* O₆PaTl₂W (space group Fm-3m, cubic): DFT (r2SCAN) site moments (Pa) 0.23 μB, site moments (W) 0.34 μB
* Co₄HfPd (space group F-43m, cubic): DFT (r2SCAN) site moments (Hf) -0.35 μB, site moments (Co) 1.83 μB, site moments (Pd) 0.10 μB
* CeP₂S₇Tl₂ (space group P2₁/c, monoclinic): r²SCAN+rVV10 site moments (Ce) 0.99 μB
* AlCoHfNi (space group F-43m, cubic): DFT (r2SCAN) site moments (Co) 1.45 μB, site moments (Ni) 0.64 μB
* AlO₆Sr₂Zr (space group Fm-3m, cubic): DFT (r2SCAN) site moments (O) 0.16 μB
* Co₄NbRu (space group F-43m, cubic): DFT (r2SCAN) site moments (Nb) -0.40 μB, site moments (Co) 1.89 μB, site moments (Ru) 0.99 μB
* Fe₂IrW (space group I-4m2, tetragonal): DFT (r2SCAN) site moments (W) -0.47 μB, site moments (Ir) 0.06 μB
* F₆RbTl₂V (space group P2₁/c, monoclinic): r²SCAN+U site moments (V) 1.53 μB
* Mn₄Ni₁₅Zn (space group P4/mmm, tetragonal): DFT (r2SCAN) site moments (Zn) -0.04 μB
* MnNi6Sn (space group P-6m2): DFT (r2SCAN) site moments (Mn) 3.78 μB
* C₄H₁₃N₃NiO₆V₂ (space group P-1, triclinic): r²SCAN+rVV10 site moments (Ni) 1.56 μB
* AgBr₄CoNa (space group I-4, tetragonal): r²SCAN+U+rVV10 site moments (Co) 2.61 μB, site moments (Br) 0.04 μB
* Na2AgCuCl5 (space group Cmc21): r²SCAN+U site moments (Ag) 0.18 μB, site moments (Cu) 0.39 μB
* Fe₃Ti₂ (space group I4/mmm, tetragonal): DFT (r2SCAN) site moments (Ti) -0.74 μB
* Cs₂EuF₆K (space group P-1, triclinic): DFT (r2SCAN) site moments (Eu) 5.87 μB
* AlFe₈Hf₃ (space group R3m, rhombohedral): DFT (r2SCAN) site moments (Al) -0.15 μB
* Ge₂Ni₅Rh (space group Pbam, orthorhombic): DFT (r2SCAN) site moments (Rh) 0.12 μB
* MnNi₂W (space group I4/mmm, tetragonal): DFT (r2SCAN) site moments (W) -0.51 μB, site moments (Mn) 2.76 μB, site moments (Ni) 0.11 μB
* Cl₆NpSn (space group R-3, rhombohedral): r²SCAN+rVV10 site moments (Np) 2.88 μB
* CrIr₂Ru (space group P4/mmm, tetragonal): DFT (r2SCAN) site moments (Cr) 2.36 μB, site moments (Ru) -0.83 μB, site moments (Ir) -0.34 μB
* I₆MnRb₂ (space group Fm-3m, cubic): r²SCAN+U+rVV10 site moments (Mn) 4.13 μB, site moments (I) -0.14 μB
* CoNi14Ga (space group Amm2): DFT (r2SCAN) site moments (Co) 1.82 μB, site moments (Ga) -0.04 μB
* BaScSi (space group P4/nmm, tetragonal): DFT (r2SCAN) site moments (Ba) 0.11 μB, site moments (Sc) 0.30 μB, site moments (Si) -0.05 μB
* AlCr₂Se₄ (space group Fd-3m, cubic): DFT (r2SCAN) site moments (Al) 0.06 μB, site moments (Cr) 3.28 μB, site moments (Se) -0.08 μB